DFT results

According to DFT-PBE, rhombohedral AlAs5B4 (space group R3m, rhombohedral) has a theoretical density of 4.711 g/cm3, an average nearest-neighbor distance of 2.117 angstrom, an a-axis lattice constant of 3.512 angstrom, a lattice parameter c of 44.03 angstrom and a mean radius of the first coordination shell around the arsenic site of 2.125 angstrom.
At the DFT-PBE level, hexagonal Cd3Cs2P2Se (space group P6/mmm, hexagonal) shows a theoretical density of 2.783 g/cm3, an average nearest-neighbor distance of 3.025 angstrom, an a-axis lattice constant of 8.228 angstrom, a lattice parameter c of 7.572 angstrom and a mean P-site bond distance (CN = 3) of 2.375 angstrom.
According to DFT-PBE, monoclinic CdHg5S6 (space group Pm, monoclinic) has a theoretical density of 6.766 g/cm3, an average nearest-neighbor distance of 2.586 angstrom, an a-axis lattice constant of 7.321 angstrom, a unit-cell edge length b of 4.232 angstrom, a lattice parameter c of 10.36 angstrom and a cell angle beta (conventional cell) of 90.05 °.
When GaSb (F-43m) is measured, the density is 5.65 g/cm³ (zinc blende) and a = 6.09 Å (cubic, single crystal). According to DFT-PBE, cubic GaSb has a theoretical density of 5.323 g/cm3, an average nearest-neighbor distance of 2.687 angstrom, an a-axis lattice constant of 6.205 angstrom and a mean Ga-site bond distance (CN = 4) of 2.687 angstrom.
At the DFT-PBE level, Mn3B (space group Cmcm) (remark: doubtful) shows a theoretical density of 7.829 g/cm3, an average nearest-neighbor distance of 2.084 angstrom, an a-axis lattice constant of 2.721 angstrom, a unit-cell edge length b of 8.268 angstrom, a lattice parameter c of 6.623 angstrom and a mean Mn-site bond distance (CN = 2) of 2.088 angstrom.
At the PBE+D3(BJ) level, tetragonal AgAlO2 (space group P4/mmm, tetragonal) shows a theoretical density of 5.685 g/cm3, an average nearest-neighbor distance of 2.009 angstrom, an a-axis lattice constant of 3.630 angstrom, a lattice parameter c of 3.699 angstrom and a mean Ag-site bond distance (CN = 8) of 2.591 angstrom.
Experimentally, GaTe (monoclinic, C2/m) has a density of 5.44 g/cm³. At the rev-vdW-DF2 level, hexagonal GaTe (space group P6_3/mmc, hexagonal) shows a theoretical density of 5.318 g/cm3, an average nearest-neighbor distance of 2.852 angstrom, an a-axis lattice constant of 4.940 angstrom, a lattice parameter c of 5.831 angstrom and a smallest separation between any gallium atom and another atom of 2.852 angstrom.
At the PBE+D3(BJ) level, InCuF2Cl2 (space group P4mm) shows a theoretical density of 4.668 g/cm3, an average nearest-neighbor distance of 2.272 angstrom, an a-axis lattice constant of 3.623 angstrom, a lattice parameter c of 7.784 angstrom and a mean In-site bond distance (CN = 4) of 2.087 angstrom.
At the DFT-PBEsol level, tetragonal AgBr6CsPb2 (space group P4/mmm, tetragonal) shows a theoretical density of 4.867 g/cm3, an average nearest-neighbor distance of 3.089 angstrom, an a-axis lattice constant of 5.737 angstrom, a lattice parameter c of 11.76 angstrom and a mean Ag-site bond distance (CN = 12) of 3.777 angstrom.
At the DFT-PBE level, tetragonal CMg6NZn2 (space group P4/mmm, tetragonal) shows a theoretical density of 3.048 g/cm3, an average nearest-neighbor distance of 2.339 angstrom, an a-axis lattice constant of 4.351 angstrom, a lattice parameter c of 8.709 angstrom and a mean C-site bond distance (CN = 6) of 2.186 angstrom.
According to DFT-PBEsol, orthorhombic Co2FeMn (space group Pmmm, orthorhombic) has a theoretical density of 9.356 g/cm3, an average nearest-neighbor distance of 2.408 angstrom, an a-axis lattice constant of 2.425 angstrom, a unit-cell edge length b of 3.443 angstrom, a lattice parameter c of 4.860 angstrom and a mean Mn-site bond distance (CN = 12) of 2.424 angstrom.
At the DFT-PBE level, monoclinic Ge3Si2Sn (space group Cm, monoclinic) (Cm order) shows a theoretical density of 4.444 g/cm3, an average nearest-neighbor distance of 2.463 angstrom, an a-axis lattice constant of 7.102 angstrom, a unit-cell edge length b of 12.32 angstrom, a lattice parameter c of 7.113 angstrom and a cell angle beta (conventional cell) of 109.4 °.